First-principles data

compound  symmetry  system  method  remark  result
orthorhombic Ag₂Na₂Cl₃Br  Pmm2, No. 25  neutral Na-on-Ag antisite defect (Na_Ag) (next to 6 Cl), under +2.4% of biaxial strain in the (001) plane (on the ordered crystal's own axes), 32-atom cell, from the pure elements  DFT-PBE  -  formation enthalpy -2.78 eV
orthorhombic CrZn₃As₂Cl₂  Cmm2, No. 35  neutral As-on-Zn antisite defect (As_Zn) (site 1 of 2), 32-atom cell, from the pure elements  SevenNet-l3i5 (machine-learned potential)  doubtful: it relaxed to a cell whose proportions differ from the given one's by over 8%  formation enthalpy 0.64 eV
Zn6S5Se  P3m1  P substituting for S (site 5 of 5), 1 in 20  DFT-r2SCAN  doubtful: the moment doesn't fit the electron count, so bands are partly filled on this k-mesh  net μ_spin per cell 0.563 μ_B; maximum spin magnetic moment on a single atom 0.170 μ_B
monoclinic YCI  C2/m, No. 12  2D sheet, 2 layers  DFT (LDA)  -  mean density of states in a window of roughly ±0.2 eV centred on EF 0.298 states/eV per atom
FeSb2  -  (010) film, about 10 Å thick  DFT-PBE  -  lattice constant a 3.319 Å; b-axis lattice constant 5.745 Å; mean nearest-neighbour distance 2.563 Å; thickness excluding van der Waals radii 8.585 Å
1T-PtSe₂  P3̄m1, No. 164  2D sheet, 1 layer  DFT-PBEsol  -  conduction band minimum below the vacuum level 4.36 eV
TiCrSb2  P-3m1  -  DFT-PBEsol  -  volume 20.3 A^3/atom
cubic Hf₅SiN₈  F4̄3m, No. 216  neutral Si-on-N antisite defect (Si_N) (next to 4 Hf), 28-atom cell, from the pure elements  DFT-PBE  doubtful  formation enthalpy 5.13 eV
orthorhombic Ti₂NbN₃ (001)  Immm, No. 71  13.6 Å film  DFT-PBEsol  -  mean nearest-neighbour distance 2.081 Å; film thickness measured between the outermost atomic centers 12.14 Å; minimum distance between any two atoms 1.989 Å
tetragonal Sr₂TiVO₆  P4/mmm, No. 123  -  DFT-PBE  -  volume 11.9 A^3/atom
BiP₂V₃C₆  -  2D sheet  optB88-vdW  doubtful  valence band maximum below the vacuum level 5.94 eV
Ge3Si  P3m1  (11-20) surface, 6.0 Å film, hydrogen-capped  DFT-r2SCAN  -  calculated band gap 2.19 eV
orthorhombic GeSiO₄ (010)  Cmmm, No. 65  12.3 Å film  DFT-PBE  -  valence band maximum below the vacuum level 8.06 eV
hexagonal Nb₃Te₄ (0001)  P6₃/m, No. 176  7.3 Å film  optB88-vdW  doubtful: it includes the strain energy of another functional's geometry  surface energy σ 0.92 J m⁻²
monoclinic Ni₂GeSi  P2₁/m, No. 11  -  PET-OMat-S (machine-learned potential)  without LO-TO splitting  highest optical phonon frequency at Γ 375 cm⁻¹
cubic LiPd₂Sb (110)  Fm3̄m, No. 225  11.3 Å film  DFT-r2SCAN  doubtful: it includes the strain energy of another functional's geometry  surface energy σ 0.78 J m⁻²